We ran DFT (PBEsol) on 3-atom Pt nucleus on a Rh(111) substrate (most stable flat-lying geometry) and found that its r_min(Pt-Pt) within the cluster is 2.54 angstrom, its d_min(Rh_surf) is 2.51 angstrom, its sum of the Bader charges of the cluster atoms is -0.52 e, its sum of the Hirshfeld spin moments of the cluster atoms is 0.0 μ_B and its cluster–support adhesion energy, E_adh (gas-phase cluster fixed in the adsorbed geometry as reference, positive for binding) is 10.17 eV.
We ran r2SCAN meta-GGA on an O atom (bonded to 4 In; 3.15 Å from the defect) at interstitial H (charge -1; as a hydroxyl; nearest metals In at 2.4 Å, In at 2.6 Å, In at 2.6 Å, In at 2.9 Å and In at 2.9 Å) in In2O3 with an amorphous structure (remark: not checked against measurements; a learned potential made the glass; it may ionize in a larger cell; metals trap two of the electrons, and in HSE06 such forms are almost never as stable as charge +1; includes a lasting rearrangement of the glass; without the cell's charged background, about 0.2 eV higher per unit of positive charge; with the core hole its sign may differ) and found that its ΔE_B(O 1s, initial state) with respect to the pristine-film O average is 0.72 eV and its ΔE_B(O 1s, initial state) with respect to the same site in the defect-free cell is -0.08 eV.
We ran HSE06 hybrid DFT on V_O–Y_Zr in ZrHfO4 (space group Pc) (polar orthorhombic phase, Hf and Zr in alternate (001) planes, charge 0, spin 1/2, on the O site with 1 Hf and 2 Zr at a mean 2.11 Å, about C1 symmetry, nucleus: O with 2 Zr at 2.06 to 2.28 Å and 2 Hf at 2.13 to 2.25 Å, 5.48 Å from the atom with the most spin) and found that its ¹⁷O HFC principal value A_ii (lowest in magnitude) is -8.11 MHz, its ¹⁷O principal hyperfine coupling constant (middle by magnitude) is -8.14 MHz, its ¹⁷O HFC principal value A_ii (greatest in magnitude) is -13.1 MHz and its core correction A_1c to the ¹⁷O Fermi-contact hyperfine coupling is 1.08 MHz.
We ran optB88-vdW on rev-vdW-DF2 geometries on an ordered monolayer of the alcohol C4H10O (R-OH → RO* + ½ H2, R = butyl) on bare Mo(110) (4.77 molecules per nm², 1 per cell) (remark: not checked against measurements; noisy by about 0.05 eV) and found that its surface work function prior to functionalisation is 4.85 eV.
We ran r2SCAN meta-GGA on interstitial P in HfN (space group Fm-3m) (most stable site, P takes a site of N and pushes that atom out, P next to 1 N, host N displaced off the lattice sites) and found that its energy quantum of the softest of the three localised phosphorus vibrations with the host held fixed is 59 meV, its P vibrational energy ħω (middle of three modes, frozen host lattice) is 59 meV and its energy of the highest of the three local vibrational modes of P in a frozen host lattice is 70 meV.
We ran HSE06 on r2SCAN geometries on an O atom (bonded to 1 In and 3 Zn; 3.85 Å from the defect) at interstitial H (charge -1; as a hydroxyl; nearest metals Zn at 2.5 Å, In at 2.8 Å, In at 3.0 Å, In at 3.1 Å and Zn at 3.2 Å) in amorphous In-Ga-Zn oxide (In:Ga:Zn = 2:1:2) (remark: such values missed their lab check; a learned potential made the glass; metals trap two of the electrons, and in HSE06 such forms are almost never as stable as charge +1) and found that its ¹⁷O quadrupolar coupling constant C_Q is 3.36 MHz.
We ran ωB97X-D3(BJ) on the reactant complex of the gas-phase abstraction Mo((CH3)3CN)2(N(CH3)2)2 + CH3 → Mo(CH3C(CH2)(CH3)N)((CH3)3CN)(N(CH3)2)2 + CH4 (spin-1/2 state) and found that its entropy change from the isolated reactants at 298 K and 1 bar is -114.0 J/(mol K), its Hirshfeld fragment charge (first reactant) is 0.00 e and its net spin population on the first reactant fragment is 0.04.
When CH3CH2I* → C2H5* + I* on Ru(0001) precovered with 1.3 dmbd nm⁻² (1.59 nm² cell, dmbd: 2,3-dimethylbutadiene) is calculated with harmonic transition-state theory on RPBE//rev-vdW-DF2 (remark: further bonds break past the saddle), the log10 of the rate constant of the forward reaction in s⁻¹ at 200 °C is 11.2, the log10 of the rate constant of the forward reaction in s⁻¹ at 300 °C is 11.5, the log10 of the rate constant of the forward reaction in s⁻¹ at 400 °C is 11.7 and the log10(k_rev/s⁻¹) at 300 °C, per site at unit coverages is 1.6.
When gas-phase oxidative addition of CH4 at Rh(C2H4)(acac) to form RhH(C2H4)(acac)(CH3) (acac: acetylacetonate) is calculated with r2SCAN-D4//ωB97X-D3(BJ) (remark: the same calculation in ωB97M-V missed its lab check on activation energies; the saddle lies below the product), the enthalpy of the singlet transition state relative to the separated reactants at 298 K is -36.1 kJ/mol.
We ran r2SCAN+rVV10 on a free-standing (001) film of 6 cation layers cut from monoclinic (P21/c) ZrO2 (2×1 cell, bare, doped with 1 N for O and 1 F for O per 54 Å² cell, dopants in the outermost cation layer) (remark: not checked against measurements) and found that its energy of solution of N from HF and NH3, releasing H2O is 1.024 eV per N and its doping-induced shift of the dopant-side vacuum level relative to the far-side vacuum level is -0.29 eV.
We ran RPBE ΔSCF on r2SCAN+rVV10 geometries on a C atom (bonded to H and 2 C, and to 2 Ta of the surface; one of 5 alike) of intact adsorbed aniline on adsorbate-free Ta (110) facet (at a coverage of 0.81/nm²) (remark: its lab check passed, but had no case like this) and found that its C 1s BE (vs. E_F, one-point calibration to experiment) is 285.15 eV.
We ran RPBE on rescaled r2SCAN geometries on a free-standing 0.42 nm thick (110) film of Al2Au (space group Fm-3m) (number of atomic layers: 2, T: 300 K, transport axis: [001]) (remark: not checked against measurements) and found that its ballistic conductance divided by width (G_b/W) is 3.76 G₀/nm, its G_ballistic/A is 0.676 ×10¹⁵ S/m², its conductance per unit cross section relative to bulk in the ballistic limit is 0.931 and its conductivity normalised by its bulk value at the same constant τ is 0.775.
When an In atom (neighbours O at 2.08, 2.14, 2.23, 2.26 and 2.27 Å; nearest metal In at 3.06 Å; 2.57 Å from the defect) at an O vacancy with one H 2.3 Å away (charge 0; as H on metal; the missing O was bonded to 4 In; the metals nearest to the vacant site are In at 1.9 Å, In at 2.3 Å, In at 2.6 Å, In at 2.8 Å and In at 3.5 Å) in amorphous indium gallium zinc oxide with an atomic ratio of In:Ga:Zn = 2:1:1 is calculated with LAK on r2SCAN geometries (remark: not checked against measurements; a learned potential made the glass; the isotropic part lacks core polarization; this form is never the stable one in HSE06), the isotropic ¹¹⁵In HFCC is 170 MHz, the A_min(¹¹⁵In) (hyperfine principal value of smallest magnitude) is 160 MHz, the A_mid(¹¹⁵In) (hyperfine principal value of intermediate magnitude) is 161 MHz and the principal value of A(¹¹⁵In) with the largest magnitude is 189 MHz.
When aqueous [Ba(C6H6O7)(H2O)8] (distorted bicapped square antiprismatic, singlet, ligand bound by 1 alcohol OH and 1 carboxyl O, protonated at carboxyl O and coordinated alcohol O; ligand, in any protonation state: citrate) is calculated with ωB97M-V/SMD//B3LYP-D4 with no outer waters, the highest occupied orbital eigenvalue ε_H is -9.856 eV, the LUMO energy (may be a diffuse state) is 0.338 eV, the ΔG_solv (implicit solvent) is -337.9 kJ/mol and the dipole moment μ is 27.21 D.
We ran r2SCAN-D4/SMD//B3LYP-D4 on aqueous-phase Si–N bond breaking by H3PO4 in silicon nitride modeled by the Si(NH2)2(OH)-NHSiH3 cluster (second alternative to the lowest reaction path found, via an associative mechanism, 3 extra explicit waters, c(etchant) = 1 mol/L) (remark: this method missed its lab check; ωB97M-V's Si-N barriers are far below those from measured etch rates) and found that its largest free energy barrier at 25 °C measured from the reactants or any preceding minimum is 47.5 kJ/mol.
We ran DFT (PBEsol) on one adsorbed Ir atom on an Hf(0001) substrate (remark: the same calculation in r2SCAN+rVV10 missed its lab check on metal adatoms) and found that its E_ads (vs. isolated atom, negative = bound) is -9.266 eV.
We ran r2SCAN on HSE06 geometries on Ga_Al–Ca_Al in w-AlN (charge +1, spin 1, about C1 symmetry, nucleus: Ga with 4 N at 1.92 to 1.95 Å, part of the defect, 1.95 Å from the atom with the most spin) (remark: the isotropic part lacks core polarization; in a test radical the isotropic part was over 25% off the all-electron value) and found that its A_iso(⁶⁹Ga) is -41.9 MHz and its ⁶⁹Ga anisotropic hyperfine parameter b (A∥ = a + 2b) is 1.37 MHz.
We ran RPBE//r2SCAN+rVV10 on the reaction H* + H* → H2(g) (recombinative desorption; both atoms leave one Si atom) with both atoms from the first of two neighbouring top atoms that aren't dimerised (SiH-H and SiH-H) on H-covered Si(001)-2×1, strained by +1.5% in its plane (2.44 nm² simulation cell) (remark: r2SCAN+rVV10 missed its lab check on barriers) and found that its E_a,fwd, largest local-minimum-to-saddle rise is 1.90 eV and its reverse activation barrier, largest minimum-to-saddle rise is 0.13 eV.
We ran r2SCAN meta-GGA on an O vacancy near the interface of amorphous La2O3 on amorphous SiO2 (2.4 Å into the amorphous La2O3 from interface 1, at a site bonded to 3 La) (remark: one site in one model; a lower structure may be missing; the same calculation in HSE06 missed its lab check) and found that its ε(+2/+1) − E_VBM, a-La2O3 is 2.47 eV.
When the 8-formula-unit BaZrO3 perovskite supercell with 1 La substituted for Ba and 1 N for O (most favorable arrangement found, cell and ions relaxed, space group P1, referred to pseudo-cubic axes a ≤ b ≤ c) is calculated with DFT-LDA (remark: not checked against measurements), the lattice parameter along the a axis is 4.116 angstrom, the b-axis length is 4.119 angstrom, the cell parameter along the c axis is 4.172 angstrom, the volume per formula unit is 70.74 Å³, the average bond angle at anions shared by neighboring octahedra is 165.4 deg and the maximum deviation of the cell angles from 90° is 0.2 deg.
We ran HSE06 hybrid DFT on Zn_Al–C_Al in α-Al2O3 (space group R-3c) (spin-3/2 center with charge +3 and roughly C3 symmetry) (remark: a state with opposed spins is lower; the ground state is unsure) and found that its total net spin on aluminum atoms is -0.04 electrons, its total net spin on carbon atoms is 0.00 electrons, its total net spin on oxygen atoms is 3.04 electrons and its total net spin on zinc atoms is 0.00 electrons.
We ran HSE06-D3(BJ)//r2SCAN+rVV10 on the reaction O-Ni(acac)* + H2 → O-NiH* + Hacac (co-reactant's ligand exchange; following O-H* + Ni(acac)2 → O-Ni(acac)* + Hacac; the grafted Ni is bonded to one O and one OH of the surface) on α-cristobalite SiO2(101) with single silanols (one OH per surface Si) at 4.9 per nm² (1.63 nm² simulation cell) (remark: r2SCAN+rVV10 missed its lab check on barriers) and found that its activation barrier from the adsorbed state is 1.44 eV, its transition state energy with respect to the isolated reactants is 1.36 eV, its E_a,rev (from adsorbed products) is 0.31 eV and its max(E_j − E_i) over all states i and later states j of the reaction path, including the desorbed state is 2.06 eV.
We ran HISS on oxygen interstitial defect in amorphous In-Ga-Zn oxide of metal composition In:Ga:Zn = 3:1:2 (where the defect of charge 0 is a peroxide species, first O coordinated to Zn at 1.99 Å and In at 2.29 and 2.36 Å, second to In at 2.15 and 2.48 Å) (remark: a learned potential made the glass; not checked against measurements, and a related check on crystals missed; a single hole may be bound too weakly; one site in one model) and found that its effective correlation energy U is -0.80 eV.
We ran DFT (PBEsol) on the band of the antisymmetric Si-N stretch of N bonded to Hf and two Si (one mode per cell) at the reacting site before the step N-H* + N-HfCl3* → (N)2HfCl2* + HCl (earlier: HfCl4 binds at N-H and loses Cl as HCl) on β-Si3N4(0001) functionalized with NH2 at 6.0/nm² and NH at 6.0/nm² (slab model with a cell area of 1.5 nm²) (remark: not checked against measurements) and found that its infrared intensity per cell for polarization perpendicular to the surface is 53 km/mol.